PBEsol + Boltzmann transport with a constant mean free path run on C16 NiZr2, crystal structure from r2SCAN (remark: not checked against measurements) finished: orbital magnetoresistance with the field perpendicular to the current (three-axis average, field × mean free path = 100 T nm) = 3.1 %, orbital magnetoresistance with the field perpendicular to the current (three-axis average, field × mean free path = 1000 T nm) = 78 %, longitudinal orbital MR (three-axis average, field × mean free path = 100 T nm) = 1.7 %, longitudinal orbital MR (three-axis average, field × mean free path = 1000 T nm) = 32 %
PBEsol + Boltzmann transport with a constant mean free path run on orthorhombic IrLu3 (Pnma), structure optimized with r2SCAN, axes chosen so that b > a > c (remark: not checked against measurements) finished: orbital magnetoresistance with the field perpendicular to the current (three-axis average, field × mean free path = 100 T nm) = 4.7 %, orbital magnetoresistance with the field perpendicular to the current (three-axis average, field × mean free path = 1000 T nm) = 94 %, longitudinal orbital MR (three-axis average, field × mean free path = 100 T nm) = 2.1 %, longitudinal orbital MR (three-axis average, field × mean free path = 1000 T nm) = 33 %
HSE06 + Boltzmann transport with a constant mean free path run on orthorhombic TlAu5K3 (Imma), DFT-r2SCAN optimised structure, a0 < c0 < b0 (remark: not checked against measurements) finished: orbital magnetoresistance with the field perpendicular to the current (three-axis average, field × mean free path = 100 T nm) = 4.6 %, orbital magnetoresistance with the field perpendicular to the current (three-axis average, field × mean free path = 1000 T nm) = 91 %, longitudinal orbital MR (three-axis average, field × mean free path = 100 T nm) = 2.9 %, longitudinal orbital MR (three-axis average, field × mean free path = 1000 T nm) = 35 %
r²SCAN+SOC + Boltzmann transport with a constant mean free path run on BaCu2Ga (R-3m), r2SCAN structure (remark: not checked against measurements) finished: orbital magnetoresistance with the field perpendicular to the current (three-axis average, field × mean free path = 100 T nm) = 1.3 %, orbital magnetoresistance with the field perpendicular to the current (three-axis average, field × mean free path = 1000 T nm) = 44 %, longitudinal orbital MR (three-axis average, field × mean free path = 100 T nm) = 0.39 %, longitudinal orbital MR (three-axis average, field × mean free path = 1000 T nm) = 12 %